First-principles data

baddeleyite-type hafnium(IV) oxide, Li interstitial adjacent to Ti substituting for Hf, charge -1, spin 1, about C1 symmetry, nucleus: Ti with 7 O at 2.09 to 2.38 Å and 1 Li at 2.31 Å, part of the defect and with the most spin
functional: PBEsol on HSE06 geometries
Voronoi atomic spin population ρ: 1.367 electrons

C (space group Fd-3m), Pd on C's site, charge +1, spin 1/2, about C3v symmetry, nucleus: C with 3 C at 1.49 Å and 1 Pd at 1.86 Å, with the most spin
functional: r2SCAN on HSE06 geometries
Voronoi atomic spin population ρ: 0.431 electrons

4H-carborundum (space group P6_3mc), Au interstitial, 4H polytype, charge 0, spin 1/2, about C1 symmetry, nucleus: Si with 2 C at 1.79 to 1.83 Å, 1 Au at 2.15 Å and 2 Si at 2.45 to 2.49 Å, with the most spin
functional: HSE06 hybrid DFT
remark: this charge is never the stable one
Voronoi atomic spin population ρ: 0.364 electrons
l = 0 projected spin population in the atom's PAW sphere: 0.048 electrons
p contribution to the site's PAW-sphere spin magnetisation: 0.144 electrons
d contribution to the site's PAW-sphere spin magnetisation: 0.015 electrons

baddeleyite (zirconium(IV) oxide), Ta substituting for Zr adjacent to La substituting for Zr, charge +1, spin 1/2, about C1 symmetry, nucleus: Zr with 7 O at 2.01 to 2.71 Å, 2.71 Å from the atom with the most spin
functional: HSE06 hybrid DFT
remark: a lower, rearranged state exists
Voronoi atomic spin population ρ: -0.012 electrons
l = 0 projected spin population in the atom's PAW sphere: -0.002 electrons
p contribution to the site's PAW-sphere spin magnetisation: -0.001 electrons
d contribution to the site's PAW-sphere spin magnetisation: -0.008 electrons

rutile tin(IV) oxide (space group P4_2/mnm), Al substituting for Sn adjacent to Al substituting for Sn, charge 0, spin 1, about C1 symmetry, nucleus: Sn with 6 O at 2.06 to 2.10 Å, 3.54 Å from the atom with the most spin
functional: DD-PBE0 on HSE06 geometries
Voronoi atomic spin population ρ: -0.001 electrons

α-aluminum(III) oxide (space group R-3c), Ga substituting for Al adjacent to F substituting for O, charge 0, spin 1/2, about C1 symmetry, nucleus: F with 3 Al at 1.80 to 2.10 Å, part of the defect, 2.29 Å from the atom with the most spin
functional: PBEsol on HSE06 geometries
remark: this charge is never the stable one
Voronoi atomic spin population ρ: 0.107 electrons

zinc-blende GaAs (space group F-43m), Te on As's site next to a vacancy of Ga, charge 0, spin 1, about C3v symmetry, nucleus: Ga with 4 As at 2.45 to 2.48 Å, 2.46 Å from the atom with the most spin, mean of 6 alike
functional: DD-PBE0 on HSE06 geometries
remark: the ground state is unsure; probably depends on the cell's size
Voronoi atomic spin population ρ: 0.023 electrons

aluminium nitride (AlN), O substituting for N adjacent to C substituting for N, charge -1, spin 1/2, about Cs symmetry, nucleus: C with 4 Al at 1.89 to 1.90 Å, part of the defect, 3.57 Å from the atom with the most spin
functional: r2SCAN on HSE06 geometries
remark: this charge is never the stable one
Voronoi atomic spin population ρ: 0.003 electrons

wurtzite GaN (space group P63mc), Ge on Ga's site next to Mn on Ga's site, charge 0, spin 5/2, about C1 symmetry, nucleus: Mn with 4 N at 2.06 to 2.11 Å, part of the defect and with the most spin
functional: PBEsol on HSE06 geometries
Voronoi atomic spin population ρ: 4.349 electrons

elemental silicon (Si), substitutional Pt adjacent to substitutional In, charge 0, spin 1/2, about Cs symmetry, nucleus: Si with 1 Pt at 2.34 Å and 3 Si at 2.34 to 2.35 Å, with the most spin
functional: HSE06 hybrid DFT
Voronoi atomic spin population ρ: 0.209 electrons
l = 0 projected spin population in the atom's PAW sphere: 0.009 electrons
p contribution to the site's PAW-sphere spin magnetisation: 0.081 electrons

gallium monophosphide (GaP), Ga antisite on the P site, charge 0, spin 1, about C3v symmetry, nucleus: Ga with 4 P at 2.36 to 2.37 Å, 5.96 Å from the atom with the most spin, mean of 6 alike
functional: HSE06 hybrid DFT
remark: the ground state is unsure
Voronoi atomic spin population ρ: 0.017 electrons
l = 0 projected spin population in the atom's PAW sphere: 0.003 electrons
p contribution to the site's PAW-sphere spin magnetisation: 0.012 electrons
d contribution to the site's PAW-sphere spin magnetisation: 0.004 electrons

hexagonal La2O3 (space group P-3m1), Hf on La's site next to Sr on La's site, charge +1, spin 1/2, about C1 symmetry, nucleus: La with 7 O at 2.34 to 2.77 Å, 2.67 Å from the atom with the most spin
functional: DD-PBE0 on HSE06 geometries
remark: a lower, rearranged state exists
Voronoi atomic spin population ρ: -0.004 electrons

hafnium zirconate (HfZrO4) (space group Pc), Co substituting for Hf, polar orthorhombic phase, Hf and Zr in alternate (001) planes, charge 0, spin 5/2, about C1 symmetry, nucleus: Co with 6 O at 1.96 to 2.09 Å, part of the defect and with the most spin
functional: PBEsol on HSE06 geometries
remark: a lower, rearranged state exists
Voronoi atomic spin population ρ: 3.045 electrons

rutile titanium(IV) oxide (space group P4_2/mnm), O vacancy defect adjacent to Ga substituting for Ti, charge 0, spin 1/2, about C1 symmetry, nucleus: Ti with 6 O at 2.00 to 2.02 Å, with the most spin
functional: r2SCAN on HSE06 geometries
remark: the defect's images may have set the spin's place
Voronoi atomic spin population ρ: 0.474 electrons

zircon-type ZrSiO4, O vacancy defect adjacent to La substituting for Zr, charge -2, spin 1/2, about Cs symmetry, nucleus: La with 7 O at 2.33 to 2.60 Å, part of the defect, 3.49 Å from the atom with the most spin
functional: PBEsol on HSE06 geometries
Voronoi atomic spin population ρ: 0.124 electrons

beta-trisilicon tetranitride (space group P6_3/m), Rh interstitial, charge 0, spin 1/2, about C1 symmetry, nucleus: Si with 4 N at 1.74 to 1.76 Å, 2.52 Å from the atom with the most spin
functional: PBEsol on HSE06 geometries
Voronoi atomic spin population ρ: -0.005 electrons